When a near-interface oxygen interstitial in a-Al$_{2}$O$_{3}$/ML-MoS$_{2}$ (0.2 Å into the monolayer MoS2 from interface 1, bonded to 1 S at charge 0, bonded to 1 Al + 1 S at charge -2) is calculated with TASK (remark: one site in one model; one charge is only metastable; includes a wider rearrangement of the stack; the defect moves or rebonds away from this site; not converged with the cell's size; the same calculation in HSE06 missed its lab check), the ε(0/-2) − E$_{VBM}$ (monolayer MoS$_{2}$) is 2.30 eV.

When the ligand transfer F* + CF3COOH → CF3COO* + HF, which hands CF3COO to a top Hf atom (originally bonded to 5 F and 3 O) on F-covered monoclinic HfO$_{2}$(-111), 18.3 F atoms/nm² (in-plane supercell area: 1.31 nm2) is calculated with rev-vdW-DF2//r²SCAN+rVV10 (remark: not checked against measurements; the ligand ends on another atom; the starting site has a lower form; the surface is metastable, as it has a lower form), the reaction energy ΔE = E(separated products) − E(separated reactants) is -0.21 eV.

We ran DD-r²SCAN on La on Hf's site next to interstitial H in HfSiO4 (space group I41/amd) (in its lowest form at each charge) (remark: the supercell may bias an open shell's anisotropy; not checked against measurements) and found that its slope of defect formation energy vs. (001) biaxial tensile strain, charge state +1, Fermi level at VBM is -337 meV/%, its strain derivative of the defect formation energy for uniaxial stress along [100] (tensile strain positive), charge state +1, E$_{F}$ at the VBM, minimum over defect orientations is -186 meV/% and its max ∂E$_{form}$/∂ε for [100] uniaxial stress, tension positive, maximum taken over orientations, charge state q = +1, ε$_{F}$ = VBM is -133 meV/%.

When amorphous Si$_{3}$N$_{4}$ with one added Mn atom (most stable site in each amorphous cell, cell-averaged) is calculated with DD-PBE0 on r²SCAN geometries (remark: not checked against measurements; a learned potential made the glass; the guest binds to a flaw of the glass in some cells; this method may prefer other sites), the transition level (+2/0) above E$_{v}$ is 2.40 eV.

When the reaction Ru(CH2CHCHCH2)(PhEt)(g) + 26/3 O3(g) → Ru(s) + 12 CO2(g) + 6 H2(g) + 2 H2O(g) (PhEt: ethylbenzene) is calculated with rev-vdW-DF2 (remark: this method missed its lab check, putting depositions too far uphill), the reaction energy without zero-point or thermal corrections is -63.71 eV, the Gibbs free energy change at 200 °C for gaseous reactants and products each at 1 bar is -70.72 eV, the Gibbs free energy change at 300 °C for gaseous reactants and products each at 1 bar is -72.04 eV and the Gibbs free energy change at 400 °C for gaseous reactants and products each at 1 bar is -73.36 eV.

We ran ωB97X-D3(BJ) on the gas-phase ligand exchange Ga(CH3)3 + SiF4 → Ga(CH3)2F + SiF3CH3 and found that its ΔS$_{rxn}$ at 298 K and 1 bar is 19.0 J/(mol K) and its zero-point energy difference (products minus reactants) is 1.8 kJ/mol.

When Ti in place of Sc at the Al$_{3}$Sc(111)/SiC(111) (3C polytype, Si-terminated) coincidence interface (substituting on the most open Sc site, one solute atom per 1.16 nm², matched at 4:13 surface cells, rotated by 13.9°, SiC strained by 4.1% and 4.1%) is calculated with DFT (r2SCAN) (remark: not checked against measurements; an idealized interface, with no sites tried inside the SiC), the segregation energy relative to a substitutional site in bulk Al$_{3}$Sc (negative = favorable segregation) is 0.10 eV.

We ran r²SCAN+rVV10 on an SnS-type monolayer of SnGeTe2 (Ge and Te above, Sn and Te below) (relaxed from a polar start) (remark: not checked against measurements) and found that its shortest Sn-Te bond distance (Sn coordination number 5) is 2.89 Å, its longest Sn-Te distance for 5-coordinate Sn is 3.34 Å, its shortest Ge-Te bond distance (Ge coordination number 5) is 2.72 Å and its longest Ge-Te distance for 5-coordinate Ge is 3.52 Å.

We ran r²SCAN on PBEsol geometries on random substitution of iridium by fluorine in AlIr (space group Pm-3m) (concentration 24% on the iridium sublattice, 11.8 per 100 sites overall) (remark: the lattice partly rebuilt itself on relaxing; not fully relaxed) and found that its approximate percentage of the projected density of states at E$_{F}$ on Ir atoms is 87 %, its approximate percentage of the projected density of states at E$_{F}$ on Al atoms is 10 % and its approximate percentage of the projected density of states at E$_{F}$ on F atoms is 3 %.

We ran harmonic transition-state theory on rev-vdW-DF2 on the reaction CH3CC* → CH2CC* + H* on Al/Ru-terminated RuAl(110) (remark: this method missed its lab check on barriers) and found that its log10(k$_{f}$/s⁻¹) at 200 °C is 6.3, its log10(k$_{f}$/s⁻¹) at 300 °C is 7.5, its log10(k$_{f}$/s⁻¹) at 400 °C is 8.4 and its lg(k$_{rev}$/s⁻¹) at 300 °C, site-normalised, unit coverages is 7.5.

We ran hybrid DFT (HSE06) on Fe on Al's site in wurtzite AlN (space group P63mc) (charge +1, spin 2, about C3v symmetry) and found that its total net spin on aluminum atoms is 0.12 electrons, its total net spin on iron atoms is 3.70 electrons and its total net spin on nitrogen atoms is 0.18 electrons.

We ran ωB97M-V/SMD//B3LYP-D4 on the aqueous cleavage of the Ta-O bond of TaO(OH)2-OTaO(OH)2 (a cluster model of Ta2O5) by F⁻ (3 further explicit waters, etchant at 1 mol/L, a path on which the metal first binds the new group) (remark: this method missed its lab check; includes the metal's uptake of water; the metal may hold too few waters; forms with a further bridge, which can be much lower, were left out) and found that its relative Gibbs energy of the pre-reactive complex (25 °C, separated reactants as zero) is -63.7 kJ/mol, its free energy of the Ta–F bond-forming transition state TS1 relative to the isolated reactants at 25 °C is -54.4 kJ/mol, its G(intermediate) − G(separated reactants) at 25 °C (bond intact, new non-aqua ligand on the metal) is -117.1 kJ/mol and its ΔG of TS2 vs. separated reactants (Ta–O cleavage, 25 °C) is -55.3 kJ/mol.

We ran hybrid DFT (HSE06) on a Ru dopant on a Si site in 4H-silicon carbide (space group P6$_{3}$mc) (hexagonal Si site, spin moment 1 μB in charge state +1 and 0 μB in charge state 0) and found that its donor level (+1/0) above E$_{v}$ is 0.71 eV and its donor level (+1/0) below E$_{c}$ is 2.43 eV.

We ran LDA on r²SCAN+rVV10 geometries on a short-circuited capacitor of tetragonal P42/nmc ZrO$_{2}$(100) with N-terminated TiN(111) electrodes (film of 8 cation layers held to the polar phase's cell, pseudocubic indexing, 4-fold axis in-plane and aligned with the polar phase's long axis, rock-salt (B1) TiN in-plane strained to the film, abrupt, single domain) (remark: the same calculation in HSE06 missed its lab check; an electrode reconstructed) and found that its mean of the top- and bottom-electrode barrier heights for electrons is 1.54 eV and its average p-type Schottky barrier height of the two interfaces is 2.46 eV.

We ran optB88-vdW on rev-vdW-DF2 geometries on an ordered monolayer of the carboxylic acid C13H26O2 (R-COOH → RCOO* + ½ H2, R = dodecyl) on bare Nb(110) surface (molecules packed at 5.21 per nm², 2 to a cell) (remark: this kind of calculation missed its lab check; such changes were mostly too negative; noisy by about 0.05 eV; a carboxylate has bent over, and binds through its carbon too) and found that its ΔWF upon coating is -1.07 eV.

We ran r²SCAN on r²SCAN+rVV10 geometries on a C atom (in C5H16NSi, which has no bond to the surface; bonded to 3 H and N; one of 2 alike) of reacted SiMe3(NMe2) (turned into C5H16NSi (with H from the slab, with no bond to the surface)) on α-quartz SiO$_{2}$(10-10) with 7.6 vicinal ≡Si-OH per nm² (coverage 0.76 × 10¹⁴ cm⁻²) (remark: other products may be lower) and found that its ground-state Bader charge of C is 0.23 e, its final-state Bader charge of C, including the core-hole charge is -0.77 e and its ΔN$_{Bader}$ of the adsorbate (core-hole state minus ground state, overestimates charge transfer) is 0.08.

We ran TASK on r²SCAN+rVV10 geometries on a short-circuited Mo(110)/wurtzite Al$_{0.67}$Sc$_{0.33}$N(0001)/Mo(110) capacitor (8 cation planes thick, ordered alloy with zigzag chains of the rarer cation, bcc Mo strained to fit the film, abrupt single-domain model, with 1/3 N added for each outermost cation at its top interface, polarized away from the top interface) (remark: not checked against measurements; an electrode reconstructed) and found that its electric field in the film perpendicular to the interfaces (positive in the polarisation direction) is 1.4 MV/cm.

We ran DFT (r2SCAN) on Be on In's site next to a vacancy of P in zinc-blende InP (space group F-43m) (charge +2, C3v symmetry, further mode above the host's phonon bands: the highest of 2 calculated, largest on a P with 4 In as neighbours) (remark: the defect has a further local mode, which wasn't calculated; further local modes may be missing) and found that its harm. freq. is 356 cm-1.

We ran hybrid DFT (HSE06) on a N dopant on an O site neighboring a N dopant on an O site in A-type lanthanum oxide (charge -1, spin 1/2, on the O site with 6 La at a mean 2.73 Å and the O site with 4 La at a mean 2.39 Å, about Cs symmetry, nucleus: La with 2 N at 2.34 to 2.78 Å and 5 O at 2.37 to 2.83 Å, 2.78 Å from the atom with the most spin, mean of 2 alike) (remark: this charge is never the stable one) and found that its spin density integrated over the atom's Voronoi cell is 0.007 electrons, its spin-up minus spin-down p occupation in the atom's PAW sphere is 0.003 electrons and its f-orbital spin population in the atom's PAW sphere is 0.003 electrons.

When the product complex for the gas-phase protonolysis reaction PtH$_{3}$F$_{3}$ + H$_{2}$ → PtH$_{4}$F$_{2}$ + HF (triplet state) is calculated with ωB97X-D3(BJ), the sum of Hirshfeld charges on the atoms of the first reactant is -0.16 e and the net spin population on the first reactant fragment is 1.75.

When an ordinary Ge-Ge bond with one extra F, near the interface of GeO$_{2}$ with Ge(001) (in the germanium, 1.1 Å away from interface 1) is calculated with hybrid DFT (HSE06) (remark: one site in one model), the net magnetic moment (spin only) in charge state +1 is 0.00 μB, the nearest-neighbour distance of the F atom (F–Ge), q = +1 is 1.918 Å and the IAO charge of the F atom, charge state +1 is -0.49 e.

When the gas-phase protolysis Nb((CH3)3CN)(N(CH3)2)3 + (CH3)3CNH2 → Nb((CH3)3CNH)((CH3)3CN)(N(CH3)2)2 + HN(CH3)2 is calculated with ωB97X-D3(BJ), the Nb-N bond length in the first product (bond formed by the reaction) is 2.02 Å, the MBO of the newly formed Nb–N bond in product 1 is 0.88, the Hirshfeld charge of Nb in the first product is 0.78 e, the H-N bond length in the second product (bond formed by the reaction) is 1.01 Å and the second-product Mayer bond order for the newly created H–N bond is 0.98.

When K diffusing by the vacancy mechanism in titanium trialuminide (space group I4/mmm) (substituting for Al, as a complex with a vacant Al site) is calculated with DFT (r2SCAN) (remark: not checked against measurements; activation energies built on it missed their lab check), the migration energy in the (001) plane is 1.83 eV, the upper bound on the 3D migration barrier is 2.57 eV and the energy of the highest solute–vacancy exchange transition state above the lowest-energy solute–vacancy pair is 1.83 eV.

We ran DD-r²SCAN on a C dopant on a Si site neighboring a C dopant on a Si site in beta-silicon nitride (total magnetic moment 1 μB for q = +1 and 0 μB for q = 0, metastable configuration at q = 0) (remark: the pair isn't bound at some charges; from an extrapolated curve; such barriers missed their lab check, and real ones can be far lower) and found that its ΔE$_{b}$ for hole capture, q = 0 (classical, from potential energy curves along the configuration coordinate) is 0.29 eV.